Computed values

DFT (LDA) gives Al-doped m-ZrO2 (P21/c), 6.25 cat% Al, with 1.56% compensating O vacancies (on a (001) polar-phase template at +1% epitaxial strain, in its own energetically favored orientation, one Zr30Al2O63 quasirandom configuration) (remark: not checked against measurements) an energy relative to the polar Pca21 film of -30.1 meV per formula unit.
hybrid DFT (HSE06) predicts that fluorite-type lutetium dihydride (space group Fm-3m) (after r2SCAN structural relaxation) has a mean Fermi velocity of 8.99 ×10⁵ m/s.
transition-state theory on optB88-vdW//r²SCAN+rVV10 predicts that MoCl5 adsorbed on a full inhibitor layer of imidazole (bound by imidazole → C3H3N2* + ½ H2; 5.9 per nm²), less one molecule per cell, on bare Mo(110) slab (surface cell area 1.54 nm²) (remark: not checked against measurements; each molecule is taken to wait as the bound ion; the adsorbed precursor is ionized, so this holds only at about one per cell; with estimated vibrations) has a Arrhenius activation energy of molecular desorption (400 °C) of 3.65 eV, a log10 of the rate constant of molecular desorption in s⁻¹ (250 °C) of -18.3, a log10 of the rate constant of molecular desorption in s⁻¹ (400 °C) of -10.5 and a log10 of the rate constant of molecular desorption in s⁻¹ (550 °C) of -5.5.
rev-vdW-DF2 gives CH2CHCH2 adlayer on the Ni-terminated δ-Ni2Si(100) surface (lattice parameters b < a < c) (supercell area of 1.05 nm²) (remark: not checked against measurements; the surface itself rearranges; a forced packing, past saturation) a mean formation energy per adsorbate (8.6 per nm², against CH4(g) and H2(g)) of 3.69 eV.
transition-state theory on HSE06-D3(BJ)//r²SCAN+rVV10 with a ωB97M-V cluster correction gives the reaction Ga(CH3)3(g) + H* → Ga(CH3)2* + CH4(g) (exchange with a surface group; the two bonds swap partners) at a surface Si atom on H-terminated Si(110) (cell area 1.25 nm²) (remark: not checked against measurements) a log10 of the rate constant of crossing the barrier in s⁻¹ (from the adsorbed state, 800 °C) of 4.5 and a log10 of the rate constant of crossing the barrier in s⁻¹ (from the adsorbed state, 1000 °C) of 5.7.
r²SCAN+rVV10 predicts that tetragonal (P42/nmc) ZrO2 with Gd on 12.5% of the cation sites, Ti on 6.25% of the cation sites and compensating vacancies on 3.12% of the O sites (stress-free, one quasi-random Zr26Gd4Ti2O62 cell) (remark: the tetragonal cell is distorted, and is tetragonal only on average; the cell is held, and may deform if free) has a mean Born effective charge of Gd of 4.08 e, a mean Born effective charge of Zr of 5.42 e, a mean Born effective charge of Ti of 5.13 e and a mean Born effective charge of O of -2.70 e.
DFT (r2SCAN) gives an In atom (bonded to 6 O; 3.17 Å from the defect) at interstitial H (charge -1; as a hydroxyl; nearest metals In at 2.6 Å, In at 2.7 Å, In at 2.8 Å, In at 2.9 Å and In at 2.9 Å) in amorphous InZnO_x (In/Zn = 5/1) (remark: not checked against measurements; a learned potential made the glass; it may ionize in a larger cell; metals trap two of the electrons, and in HSE06 such forms are almost never as stable as charge +1; includes a lasting rearrangement of the glass; without the cell's charged background, about 0.2 eV higher per unit of positive charge; with the core hole its sign may differ) an initial-state In 1s binding-energy shift (relative to its element's mean in the defect-free film) of -0.18 eV and an initial-state In 1s binding-energy shift (relative to the same atom without the defect) of 0.22 eV.
RPBE gives silicon dangling bond with two Si neighbors and one O neighbor, near the interface of a HfO2/SiO2 bilayer on Si(001) (0.6 Å into the Si from interface 1, the upper (001) face of Si against SiO2, total charge 0, reaction: Si-H + HCl → Si-Cl + H2) (remark: one path at one site in one model; the products have a lower arrangement; not checked against measurements) a reverse barrier of 1.77 eV and a reaction energy (final less initial state) of 1.02 eV.
LAK ΔSCF on r²SCAN geometries gives an N atom (bonded to 5 Ti at 1.98 to 2.29 Å; 1.9 Å from the defect's centre; 0.7 Å into the electrode from the electrode's outer plane that the polarization points towards) at interstitial H (2.6 Å into the electrode from the electrode's outer plane that the polarization points towards) in a stack of orthorhombic Hf0.5Zr0.5O2 capacitor with TiN(111) electrodes and an excess of 5.6 oxygen atoms per nm² (remark: atoms' shifts narrowly missed their lab check; one small model of the interface; the oxide has a head-to-head domain wall) a core-level N 1s binding-energy shift (relative to the same atom without the defect) of -0.50 eV.
r²SCAN + T-matrix and Boltzmann transport predicts that interstitial lithium (Li_i) in alpha-beryllia (+1 charge state, 1 × 10²⁰ defects per cm³, excluding phonon scattering by free carriers) (remark: this method missed its lab check on dopants that give free carriers; the defect's scattering is probably a little low) has a mean phonon-defect scattering rate from the force-constant change alone (3 THz) of 0.078 ns⁻¹, a mean phonon-defect scattering rate from the force-constant change alone (4 THz) of 0.27 ns⁻¹, a mean phonon-defect scattering rate from the force-constant change alone (6 THz) of 1.5 ns⁻¹, a mean phonon-defect scattering rate from the force-constant change alone (8 THz) of 5.1 ns⁻¹, a mean phonon-defect scattering rate from the force-constant change alone (12 THz) of 54 ns⁻¹ and a mean phonon-defect scattering rate from the force-constant change alone (16 THz) of 88 ns⁻¹.
DFT (r2SCAN) gives an In atom (bonded to 6 O; 3.26 Å from the defect) at interstitial H (charge -1; as H on metal; nearest metals Zn at 1.7 Å, In at 1.8 Å, In at 3.1 Å, Zn at 3.1 Å and In at 3.3 Å) in amorphous In-Zn oxide (In:Zn = 1:1) (remark: not checked against measurements; a learned potential made the glass; usually not the lowest form at this charge; includes a lasting rearrangement of the glass; without the cell's charged background, about 0.2 eV higher per unit of positive charge; with the core hole its sign may differ) an initial-state In 1s binding-energy shift (relative to its element's mean in the defect-free film) of -0.48 eV and an initial-state In 1s binding-energy shift (relative to the same atom without the defect) of -0.29 eV.
r²SCAN-D4/SMD//B3LYP-D4 predicts that the aqueous cleavage of the Si-Si bond of Si(OH)3-SiH2OH (a cluster model of silicon) by HF2⁻ (3 further explicit waters, etchant at 1 mol/L, associative path) (remark: this method missed its lab check; the change with temperature is unreliable) has a log10 of the Eyring rate per bond in s⁻¹ (80 °C, 1 mol/L of etchant) of 2.5.
hybrid DFT (HSE06) gives zirconium-site niobium (Nb_Zr) in ferroelectric orthorhombic zirconium oxide (remark: this method missed its lab check on levels) a zero phonon line (hole capture at charge 0) of 3.88 eV, a relaxation energy (hole capture at charge 0) of 1.07 eV, a mean phonon energy (hole capture at charge 0) of 76 meV, a lower bound on the Huang Rhys factor (hole capture at charge 0) of 14.1, a classical barrier to nonradiative capture (hole capture at charge 0) of 1.86 eV and an emission peak if radiative (hole capture at charge 0) of 2.82 eV.
rev-vdW-DF2 gives CH3/Ru(10-11) (supercell area of 0.93 nm²) (remark: at best metastable in rev-vdW-DF2; a forced packing, past saturation) a mean adsorption energy per adsorbate (negative if bound) (11.9 per nm²) of -1.64 eV and a mean adsorption energy per adsorbate (negative if bound) (13.0 per nm²) of -1.46 eV.
r²SCAN+rVV10 on r²SCAN geometries gives an extra Na atom in amorphous Ta3N5 (charge +1, Fermi level at mid-gap, mean over cells' lowest sites) (remark: not checked against measurements; a learned potential made the glass) a solution energy (against bulk Na) of -2.73 eV and a solution energy (against a free Na atom) of -3.87 eV.
scalar-relativistic r²SCAN gives an isolated pair of neutral C and W atoms (lowest electronic state found, positive if the W end is positive) a dipole moment (0.5 Å apart) of 0.86 D, a dipole moment (0.6 Å apart) of -1.00 D, a dipole moment (0.7 Å apart) of -0.43 D, a dipole moment (0.8 Å apart) of 1.13 D, a dipole moment (0.9 Å apart) of -1.17 D and a dipole moment (1 Å apart) of 1.33 D.